| formula | space group | case | functional | remark | result |
|---|---|---|---|---|---|
| IGZO (InGaZnO4) | No. 10 | missing gallium atom (V_{Ga}), cation-ordered structure, total magnetic moment 1 μB for q = -2 and 0 μB for q = -3 | HISS | one charge is never the lowest (negative U); the same atoms are lower as another defect; such values missed their lab check | emission width at 0 K (hole capture at charge -3) 0.47 eV |
| amorphous HfO2 with 6.7 OH per nm² | - | (cyclopentadienyl)tris(dimethylamido)hafnium adsorbed on a full inhibitor layer of benzenethiol (bound by PhSH + OH* → C6H5S* + H2O; 4.2 per nm²), 1.19 nm² cell, gas at 10 Pa | transition-state theory on HSE06-D3(BJ)//r2SCAN+rVV10 | not checked against measurements; one patch of a glass that a learned potential made; with estimated vibrations | log10 of the equilibrium fractional coverage by the intact molecule, ignoring reactions (250 °C) -7.6 |
| silicon (Si) | No. 227 | interstitial oxygen at a coherent (111) twin boundary, in the q = 0 charge state | PBEsol on rescaled r2SCAN geometries (VASP) | not checked against measurements | segregation energy (on the lowest site in the fault, negative if bound) 0.012 eV |
| HCl adsorbate on non-crystalline SiO2 with an areal density of 4.1 Si-CH3 groups per nm² | - | intact molecule, surface coverage 0.69 nm^-2 | rev-vdW-DF2//r2SCAN+rVV10 | not checked against measurements; one small patch, and a learned potential made the glass | adsorption energy (negative if bound) -0.36 eV |
| reaction Ta((CH3)3CNH)(NH2)* → Ta((CH3)3CNH2)(NH)* on N-terminated ε-TaN(10-11) | - | - | rev-vdW-DF2 | this method missed its lab check | activation barrier from the adsorbed reactant 1.67 eV |
| monoclinic ZrO2 | P21/c | vacancy of Zr, charge -3, spin 1/2, about C1 symmetry, nucleus: Zr with 7 O at 2.06 to 2.28 Å, 4.08 Å from the atom with the most spin | r2SCAN on HSE06 geometries | this charge is never the stable one; the isotropic part is numerically unsure by about 3 MHz; the isotropic part lacks core polarization; in a test radical the isotropic part was over 25% off the all-electron value | isotropic ⁹¹Zr hyperfine coupling a -10.3 MHz |
| the reaction RuO(dmpd)* → RuO* + dmpd* on Ru(10-11) | - | dmpd: 2,4-dimethylpentadienyl | harmonic transition-state theory on RPBE//rev-vdW-DF2 | - | log10 of the forward rate constant in s⁻¹ (200 °C) 6.0; log10 of the forward rate constant in s⁻¹ (300 °C) 7.3; log10 of the forward rate constant in s⁻¹ (400 °C) 8.1; log10 of the backward rate constant in s⁻¹ (300 °C, per site at unit coverages) 6.5 |
| clean Mo(110) surface | - | bis(diethylamino)silane adsorbed, in-plane cell area 1.12 nm² | RPBE//r2SCAN+rVV10 | not checked against measurements; crowded by its periodic images | molecular adsorption energy (negative if bound) -1.11 eV |
| a-Si3N4 slab terminated by NH2 (4.3 nm⁻²) and NH (4.3 nm⁻²) | - | reaction Ru(tmm)(CO)3 → Ru(tmm)(CO)2* + CO (Ru(tmm)(CO)3 = tricarbonyl(trimethylenemethane)ruthenium) at a full inhibitor layer of trichloro(propyl)silane (bound by Si(nPr)Cl3 + H* → SiC3H7Cl2* + HCl; 2.6 per nm²), less one molecule per cell,, in-plane cell area 1.16 nm² | HSE06-D3(BJ)//r2SCAN+rVV10 | not checked against measurements; an unconfirmed saddle; its edge-sharing tetrahedra may be unusually reactive; one patch of a glass that a learned potential made; the slab has a lower form | transition-state energy (relative to the separated reactants) 1.47 eV; activation barrier (from the adsorbed state) 2.01 eV; shift of the transition-state energy by the inhibitor (inhibited less uninhibited surface, each at its best site) 0.63 eV |
| w-Zn0.67Mg0.33O with 12.5% Ga and 6.25% compensating vacancies on the cation sublattice | - | stress-free, Zn23Mg16Ga6O48 SQS supercell, one configuration | r2SCAN+rVV10 | not checked against measurements | static permittivity perpendicular to c (at fixed strain) 7.17; static permittivity along c (at fixed strain) 9.97 |
| gas-phase reaction MoOCl4 + SiH3OH → Mo(OSiH3)(OH)Cl4 | - | second reactant: a molecular model of a lone silanol, in its smallest model; surface modeled: silica | transition-state theory with Eckart tunneling on ωB97M-V//ωB97X-D3(BJ) (ωB97X-V for some structures) | not checked against measurements | log10 of the reaction probability per collision (100 °C, high-pressure limit) -19.8; log10 of the reaction probability per collision (200 °C, high-pressure limit) -16.8; log10 of the reaction probability per collision (300 °C, high-pressure limit) -14.8; log10 of the reaction probability per collision (400 °C, high-pressure limit) -13.4 |
| gaseous RuCpEt | - | name: (cyclopentadienyl)(ethyl)ruthenium | binary-encounter-Bethe (BEB) theory on Hartree-Fock orbitals with an ωB97M-V threshold | not checked against measurements; Hartree-Fock's electronic state may differ from DFT's | electron-impact ionization rate coefficient (Maxwellian electrons, kT = 2 eV) 1.4e-15 m³/s; electron-impact ionization rate coefficient (Maxwellian electrons, kT = 3 eV) 7.9e-15 m³/s; electron-impact ionization rate coefficient (Maxwellian electrons, kT = 5 eV) 3.9e-14 m³/s; electron-impact ionization rate coefficient (Maxwellian electrons, kT = 10 eV) 1.7e-13 m³/s |